We ran WC on C1 N2 Zr3 [C2/m, no. 12] (shear strain of +1.8% between the [001] and [010] directions) and found that its DOS within ~0.4 eV of E_F is 0.288 states/eV per atom.

We ran PBEsol on Ge1 Si3 W2 [Cmmm, no. 65] (uniaxial strain ∥ [100]: -3%) and found that its DOS within ~0.4 eV of E_F is 0.178 states/eV per atom, its E_strained − E_unstrained is 15.03 meV/atom and its longitudinal stress in uniaxial tension (+) or compression (−) is -11.78 GPa.

When C6 Hf1 Ta5 [C2/m, no. 12] is calculated with rev-vdW-DF2, the DOS within ~0.4 eV of E_F is 0.298 states/eV per atom.

When Mo1 N3 Nb1 Zr1 [P21/m, no. 11] (uniaxial strain ∥ [001]: +2%) is calculated with PBEsol, the DOS within ~0.4 eV of E_F is 0.230 states/eV per atom, the E_strained − E_unstrained is 5.891 meV/atom and the longitudinal stress in uniaxial tension (+) or compression (−) is 9.162 GPa.

When Ge5 Sn3 [Pm, no. 6] (at 2 gigapascals) is calculated with LDA, the DOS within ~0.4 eV of E_F is 0.085 states/eV per atom.

We ran PBE on Ir1 Nb1 O8 Ru2 [Cmm2, no. 35] and found that its DOS within ~0.4 eV of E_F is 0.478 states/eV per atom.

When Ir1 Mo1 O5 [Pmma, no. 51] (shear strain of +3.6% between the [001] and [010] directions) is calculated with PBEsol, the DOS within ~0.4 eV of E_F is 0.362 states/eV per atom, the E_strained − E_unstrained is 3.144 meV/atom and the shear stress τ is 2.453 GPa.

We ran PBE on C6 Nb1 Si5 [P3m1, no. 156] (biaxially strained by -1.6% in the (0001) plane) and found that its DOS within ~0.4 eV of E_F is 0.203 states/eV per atom.

When L12 ZnPt3 is calculated with AM05, the DOS within ~0.4 eV of E_F is 0.803 states/eV per atom.

When Al2 Ga4 N5 P1 [P3m1, no. 156] is calculated with PBEsol, the DOS within ~0.4 eV of E_F is 0.054 states/eV per atom.

When Al3 Co1 Ni2 [P4/mmm, no. 123] is calculated with r2SCAN, the DOS within ~0.4 eV of E_F is 0.404 states/eV per atom, the spin polarization around the Fermi energy is 10.38 % and the largest local magnetic moment (spin contribution) is 0.693 μB.

When Cl8 N1 W2 [P-1, no. 2] is calculated with r2SCAN+rVV10 (remark: doubtful), the DOS within ~0.4 eV of E_F is 0.382 states/eV per atom.

When C4 Ta1 Ti1 V2 [P2/c, no. 13] (biaxially strained by +1.5% in the (100) plane) is calculated with PBE, the DOS within ~0.4 eV of E_F is 0.449 states/eV per atom and the avg. in-plane stress (+ = tension) is 8.642 GPa.

When Mo3 O8 W1 [P2/m, no. 10] is calculated with PBEsol, the DOS within ~0.4 eV of E_F is 0.349 states/eV per atom.

When Mo7 N8 W1 [P3m1, no. 156] ((0001) biaxial strain, ε_∥ = +1%, ε_⊥ = 0) is calculated with r2SCAN, the DOS within ~0.4 eV of E_F is 0.358 states/eV per atom and the avg. in-plane stress (+ = tension) is 7.228 GPa.

We ran PBE on InLi3O2 [Cmme] and found that its DOS within ~0.4 eV of E_F is 0.176 states/eV per atom.

We ran PBEsol on N8 Nb5 Ta3 [Pm, no. 6] (at 8 gigapascals) and found that its DOS within ~0.4 eV of E_F is 0.194 states/eV per atom.

We ran PBE on Ag1 Al1 Cu2 [Imm2, no. 44] and found that its DOS within ~0.4 eV of E_F is 0.283 states/eV per atom.

When ZrHf3Si8 [Amm2] is calculated with PBEsol, the DOS within ~0.4 eV of E_F is 0.246 states/eV per atom.

When ZrTa2C3 [C2/m] (C2/m order with 50% unlike pairs) is calculated with PBEsol, the DOS within ~0.4 eV of E_F is 0.294 states/eV per atom.

We ran r2SCAN on HfTa2WC4 [R3m] (-3% biaxial strain in the (0001) plane) and found that its DOS within ~0.4 eV of E_F is 0.283 states/eV per atom, its E_strained − E_unstrained is 43.47 meV/atom and its avg. in-plane stress (+ = tension) is -21.28 GPa.

When Mo1 Se2 Te6 W3 [Pm, no. 6] is calculated with PBE+D3(BJ), the DOS within ~0.4 eV of E_F is 0.292 states/eV per atom.

When C5 Ge3 Si5 Sn3 [P3m1, no. 156] is calculated with LDA, the DOS within ~0.4 eV of E_F is 0.164 states/eV per atom.

When Hf2 Nb1 O8 V1 [Cmm2, no. 35] is calculated with LDA (remark: doubtful), the DOS within ~0.4 eV of E_F is 0.330 states/eV per atom and the spin polarization around the Fermi energy is 90.59 %.

We ran r2SCAN on Nb2WMoSe8 [Pmm2] (remark: doubtful) and found that its DOS within ~0.4 eV of E_F is 0.453 states/eV per atom.

We ran PBE on Al8 Cu3 Ru1 [C222, no. 21] (biaxially strained by +1% in the (010) plane) and found that its DOS within ~0.4 eV of E_F is 0.403 states/eV per atom.

When C1 N1 Ti2 [Cmmm, no. 65] (shear strain of +1.5% between the [100] and [010] directions) is calculated with PBE, the DOS within ~0.4 eV of E_F is 0.312 states/eV per atom, the E_strained − E_unstrained is 1.468 meV/atom and the shear stress τ is 3.153 GPa.

We ran vdW-DF-cx on titanium aluminum carbide 312 MAX phase (biaxially strained by +1.5% in the (0001) plane) and found that its DOS within ~0.4 eV of E_F is 0.318 states/eV per atom.

When Ge2 In1 Na5 [P21/m, no. 11] (uniaxial strain ∥ [100]: +1.6%) is calculated with PBE+D3 (remark: doubtful: the average over energy may be far from the value at the Fermi level itself, and can even change the other way), the DOS within ~0.4 eV of E_F is 0.177 states/eV per atom.

When Cu5 In3 O4 [Cm, no. 8] is calculated with revPBE (remark: doubtful: the average over energy may be far from the value at the Fermi level itself, and can even change the other way), the DOS within ~0.4 eV of E_F is 0.197 states/eV per atom.

When Ge1 Hf2 O8 Ta1 [Pmm2, no. 25] (at 6 gigapascals) is calculated with PBEsol, the DOS within ~0.4 eV of E_F is 0.178 states/eV per atom.

When Al2 C4 Nb3 W3 [P3m1, no. 156] is calculated with PBE, the DOS within ~0.4 eV of E_F is 0.481 states/eV per atom.